Task: estimate the r²SCAN result for trigonal zinc(II) sulfide in P3m1, #156 (biaxially strained by -1.5% in the (10-10) plane, cell otherwise fixed).
Answer: computed smallest direct gap 2.861 eV
Experiment gives unstrained ZnS (cubic, F-43m) a band gap of 3.68 eV (298 K).

Q: What does r²SCAN give for orthorhombic Cd<sub>2</sub>Zn<sub>3</sub>S<sub>3</sub>Se<sub>2</sub> in Imm2, #44 (biaxially strained by +2% in the (010) plane)?
A: The computed smallest direct gap is 1.514 eV.

Task: estimate the HSE result for cubic Cs<sub>2</sub>LiAlCl<sub>6</sub> in Fm-3m, #225 (biaxially strained by +1.5% in the (111) plane).
Answer: computed smallest direct gap 5.280 eV, elastic strain energy 1.788 meV atom⁻¹ and average in-plane normal stress (+ tensile, − compressive) 0.702 GPa

Task: estimate the HSE result for tetragonal PbTiO3 in P4mm (+2% uniaxial strain along [100]).
Answer: computed smallest direct gap 3.903 eV